{"formula": "otherwise clean Si(001)-2×1, with its top layer of Ge", "case": "reaction SiH2* → SiH* + H* (decomposition of an adsorbed fragment; the group's H moves to a surface Ge atom that is bonded to its site) bridging neighbouring atoms of two dimers in one row (Ge and Ge), 2.36 nm² cell", "xc": "r2SCAN+rVV10", "remark": "the reference surface relaxed to a lower form", "H-Ge internuclear distance across the new bond in the optimized product structure [Å]": 1.54}